Computed values

ordered Hf0.75Zr0.25O2 (I-42m), point defect Bi_{Zr}, site fraction 1/5 by HLE16 -> total spin moment per cell 0.998 μB, largest atomic spin magnetic moment 0.159 μB
HfIr2In (I4/mmm), (100) surface, 4.3 Å film by r²SCAN+D3(BJ)+SOC (remark: doubtful) -> electronic density of states near the Fermi level (within about 0.2 eV) 0.747 states/eV per atom
Sn3Se4 (C2/m), (001) surface, 6.2 Å film by HSE06 -> computed direct band gap 1.722 eV
Zr2Pt3PdSi4 (P-4m2), neutral Zr interstitial, 40-atom cell by r2SCAN -> max. displacement of host atoms 1.651 Å
ordered Sn0.1Ge0.3Si0.6 (Imm2), point defect V_{Si}[0] (site 6 of 6), 30-atom supercell by r2SCAN -> max. displacement of host atoms 2.364 Å
Nb2WS4Se2, Sb substituting for Se in a sheet, 1 in 8 by HSE06 (remark: doubtful) -> work function Φ 6.02 eV
W7Ni6 (R-3m), (10-11) face, 4.1 Å slab by r2SCAN -> computed Eg 0.00 eV
Fr2KI3 (P-3m1) by HSE06 -> formation energy per atom -1.67 eV atom⁻¹
AgSnCrSe3 (Cmcm), (010) surface, 14.4 Å film by HSE06 -> largest atomic spin magnetic moment 3.138 μB
Cd2SnPbPAs3 (P1) by r2SCAN -> formation energy per atom -0.12 eV atom⁻¹
RhNiP (P4/nmm), (100) surface, 6.9 Å film by HSE06 -> electronic density of states near the Fermi level (within about 0.2 eV) 0.312 states/eV per atom
ordered In0.25Ga0.75Se0.875S0.125 (P3m1), point defect V_{Se}[0] (site 6 of 7), 48-atom supercell by HSE06+D3(BJ) -> computed maximum bandgap in the neighbourhood of the Fermi energy 0.872 eV, computed energy gap between occupied and unoccupied states 0.872 eV
In3S4 (I41/amd), point defect Cr_{In} (6-fold site), site fraction 1/12 by N12 (remark: doubtful: it includes the strain energy of another functional's geometry) -> energy of substitution -0.64 eV
Hf2TaMoSi2 (Pmc21) by rMS-RPBEl -> electronic density of states near the Fermi level (within about 0.4 eV) 0.292 states/eV per atom
Cd2Hg2Zn3Te7 (Cm), point defect As_{Te} (site 2 of 7), site fraction 1/21 by vdW-DF3-opt1 (remark: doubtful: it includes the strain energy of another functional's geometry) -> energy of substitution 0.95 eV
infinite-layer CaCuO2, point defect Sn_{Cu}, 25% Sn doping by r2SCAN -> a-axis length 3.931 Å, unit cell dimension c 3.212 Å, ⟨dNN⟩ (dopant site, 4-fold coordination) 2.086 Å, ΔV_atom/V_atom 6.773 %
Ca5LaN4 (C2/m), (100) face, 15.2 Å slab by r²SCAN+SOC -> electronic density of states near the Fermi level (within about 0.2 eV) 0.336 states/eV per atom
AlNi3Te4Br4 (P1) by r²SCAN+D3(BJ) (remark: doubtful: a missing or small moment may come from starting with too little spin, or none) -> electronic density of states near the Fermi level (within about 0.4 eV) 0.647 states/eV per atom
CoPt4Cu3 (P1) by PBEsol -> total magnetic moment per atom 0.29 μ_B/atom
Mg3Sn5O8 (Pm), point defect V_{Sn}[0] (site 3 of 5), 32-atom host supercell, chemical potentials taken from the elemental phases by r²SCAN-L (remark: doubtful: it includes the strain energy of another functional's geometry) -> E_f 1.96 eV
HfPt6Ag (P4/mmm), point defect Pt_{Ag}[0], 32-atom supercell by r²SCAN+SOC -> electronic density of states near the Fermi level (within about 0.4 eV) 0.783 states/eV per atom
MnCo4Ga5 (P4/mmm), (110) face, 7.9 Å slab by HSE06 (remark: doubtful) -> work function Φ 4.30 eV
YTi2Co3 (P4/mmm), point defect Sc_{Ti}, site fraction 1/8 by PBEsol+DMFT -> maximum long-time d-shell magnetic moment in the paramagnetic phase 0.415 μB, largest equal-time local magnetic moment of any d shell 1.621 μB
RuAg2Zn5 (Fmmm), point defect V_{Ru}[0], 32-atom supercell by r²SCAN-L -> electronic density of states near the Fermi level (within about 0.4 eV) 0.345 states/eV per atom